Calculated properties

compound, symmetry, theory, result
MgVRh2, No. 123, DFT-r2SCAN, nearest neighbours (V–Rh) 2.59 Å; nearest neighbours (Mg–Rh) 2.70 Å
NiPd2Pt6, No. 12, DFT-r2SCAN, nearest neighbours (Ni–Pt) 2.68 Å; nearest neighbours (Pt–Pt) 2.71 Å; nearest neighbours (Pd–Pd) 2.75 Å
K2NiH6, No. 225, DFT-r2SCAN, nearest neighbours (Ni–H) 1.50 Å; nearest neighbours (K–H) 2.84 Å
Cs3PO3S, No. 11, DFT-r2SCAN, nearest neighbours (P–O) 1.53 Å; nearest neighbours (P–S) 2.11 Å; nearest neighbours (Cs–O) 2.93 Å
NbRh5Si, No. 123, DFT-r2SCAN, nearest neighbours (Rh–Si) 2.41 Å; nearest neighbours (Nb–Rh) 2.72 Å; nearest neighbours (Rh–Rh) 2.72 Å
KGaO2, No. 61, DFT-r2SCAN, nearest neighbours (Ga–O) 1.84 Å; nearest neighbours (K–O) 2.62 Å
Ga2GeSb, No. 122, r²SCAN+rVV10, nearest neighbours (Ga–Ge) 2.45 Å; nearest neighbours (Ga–Sb) 2.65 Å
V5B6, Cmmm, DFT-r2SCAN, nearest neighbours (B–B) 1.73 Å; nearest neighbours (V–B) 2.20 Å